First-principles data

According to PET-OMAD-S (machine-learned potential), a neutral H interstitial in Pt7Ag in Fm-3m (32-atom cell, Pt-rich) has a defect formation energy of 0.35 eV.
At the r2SCAN meta-GGA level, the neutral point defect F_i in MnZn2WO6 in R3 (40-atom supercell, elemental reference states) (remark: not the ground state) shows a defect formation energy of -1.30 eV.
At the DFT (PBEsol) level, the neutral point defect Va_Mg in ordered MgGa4.5Al0.5 in P4/mmm (24-atom supercell, elemental reference states) shows a defect formation energy of 0.65 eV.
According to MACE-MPA-0 (machine-learned potential), a neutral Si vacancy (site 7 of 7) in Si11C in Pmm2 (48-atom cell, Si-rich) has a defect formation energy of 1.20 eV.
At the PET-OMat-S (machine-learned potential) level, the neutral point defect Va_Ir in CrFe4Ir in F-43m (24-atom supercell, elemental reference states) shows a defect formation energy of 2.83 eV.
At the r2SCAN meta-GGA level, a neutral Cu interstitial in Zr2Cu2Si2AsP in P4mm (32-atom cell, from the pure elements) shows a defect formation energy of 1.30 eV.
According to MACE-MPA-0 (machine-learned potential), a neutral Hf vacancy in HfNi4Al3 in P4/mmm (32-atom cell, from the pure elements) has a defect formation energy of 2.55 eV.
At the r2SCAN meta-GGA level, the neutral point defect Sr_Na in NaSrRu2O6 in Pmc21 (40-atom supercell, elemental reference states) (remark: doubtful) shows a defect formation energy of -3.37 eV.
At the r²SCAN+rVV10 level, the neutral point defect Va_Zr (site 1 of 2) in Zr4TiZn in Cmmm (36-atom supercell, elemental reference states) shows a defect formation energy of 2.32 eV.
At the DFT (PBEsol) level, the neutral point defect C_i in AgCu7 in Cmmm (in the copper-rich limit, using a cell of 32 atoms) shows a defect formation energy of 2.26 eV.
According to PET-OMat-S (machine-learned potential), the neutral point defect Si_In in Cr6InSi in Pm-3 (32-atom supercell, elemental reference states) has a defect formation energy of -3.10 eV.
According to DFT (PBEsol), the neutral point defect Va_Ga (site 4 of 4) in In2Ga2P3As in P1 (32-atom supercell, elemental reference states) (remark: doubtful) has a defect formation energy of 3.56 eV.
At the DFT (PBEsol) level, the neutral point defect Va_Ir (site 1 of 4) in ScHf2Ir9 in P4/mmm (24-atom supercell, elemental reference states) shows a defect formation energy of 2.79 eV.
According to PET-OMat-S (machine-learned potential), a neutral In vacancy (site 1 of 2) in In2Al4N5As in P3m1 (48-atom cell, from the pure elements) has a defect formation energy of 3.28 eV.
At the r²SCAN+rVV10 level, the neutral point defect Pd_Bi in Pd3Bi2S2 in I213 (28-atom supercell, elemental reference states) (remark: doubtful: it includes the strain energy of another functional's geometry) shows a defect formation energy of 1.33 eV.
At the HSE06 hybrid DFT level, the neutral point defect Va_Sc (next to 2 As and 4 Te) in Sc4AsTe4 in C2/m (27-atom supercell, elemental reference states) (remark: doubtful: it includes the strain energy of another functional's geometry) shows a defect formation energy of 2.50 eV.
At the DFT (PBEsol) level, the neutral point defect Va_S (next to 6 Y) in Y4ScS5 in I4/mmm (50-atom supercell, elemental reference states) shows a defect formation energy of 4.12 eV.
At the r²SCAN+SOC level, a neutral Ca vacancy in Ca2AuCu3Ge4 in P-4m2 (30-atom cell, from the pure elements) (remark: doubtful: it includes the strain energy of another functional's geometry) shows a defect formation energy of 3.68 eV.
According to r²SCAN+D3(BJ), the neutral point defect Ga_Se (site 2 of 4) in In3GaSe2S2 in P3m1 (48-atom supercell, elemental reference states) has a defect formation energy of 3.25 eV.
According to MACE-MPA-0+D3(BJ) (machine-learned potential), the neutral point defect Va_O (next to 4 Mg) in Mg3Sn2ZnO6 in Pm (24-atom supercell, elemental reference states) has a defect formation energy of 5.87 eV.
According to r²SCAN-L, the neutral point defect Va_Cs in Cs2SnZn2Te4 in P-1 (27-atom supercell, elemental reference states) (remark: doubtful: it includes the strain energy of another functional's geometry) has a defect formation energy of 2.26 eV.
According to PET-OMat-S (machine-learned potential), the neutral point defect Va_Al in Mo5CuAl2 in P-4m2 (32-atom supercell, elemental reference states) has a defect formation energy of 3.31 eV.
At the DFT-LDA level, the neutral point defect Mg_As in Mg4Rh7As6 in Im-3m (34-atom supercell, elemental reference states) (remark: doubtful: it includes the strain energy of another functional's geometry) shows a defect formation energy of 0.59 eV.
According to DFT (PBEsol), the neutral point defect Fe_Sn in tetragonal Heusler FeRh2Sn (32-atom supercell, elemental reference states) has a defect formation energy of 1.31 eV.
According to DFT (PBEsol), the neutral point defect Va_Al (site 1 of 2) in Pt2NiCuAl2 in R3m (24-atom supercell, elemental reference states) has a defect formation energy of 2.92 eV.
According to MS1, the neutral point defect In_Pd (site 4 of 4) in Pd9In2Sb in P4/mmm (24-atom supercell, elemental reference states) (remark: doubtful: it includes the strain energy of another functional's geometry) has a defect formation energy of -0.43 eV.
According to DFT (PBEsol), the neutral point defect As_Ag in Li2CaAg2As2 in R-3m (28-atom supercell, elemental reference states) has a defect formation energy of 0.85 eV.
According to HSE06 hybrid DFT, neutral K on the Rb site (next to 4 Bi, 3 Na and 4 Rb) in trigonal Rb3KNa2Bi2 in P3m1, trigonal (32-atom host supercell, chemical potentials taken from the elemental phases) (remark: doubtful: it includes the strain energy of another functional's geometry) has a defect formation energy of -0.05 eV.
According to DFT (PBEsol), the neutral point defect O_i in SrMnAsO6 in P312 (27-atom supercell, elemental reference states) (remark: doubtful: the cell isn't fully relaxed) has a defect formation energy of 1.10 eV.
At the PET-OMat-S (machine-learned potential) level, the neutral point defect Va_Sc in LaSc2NO2 in P-3m1 (24-atom supercell, elemental reference states) shows a defect formation energy of 3.69 eV.
At the DFT (PBEsol) level, the neutral point defect Kr_i in K2ZnO2 in Ibam (30-atom supercell, elemental reference states) shows a defect formation energy of 2.80 eV.
According to DFT (PBEsol), the neutral point defect Va_Au (next to 1 Au, 12 Ni and 3 Sc) in ScNi8Au3 in R3m (36-atom supercell, elemental reference states) has a defect formation energy of 2.30 eV.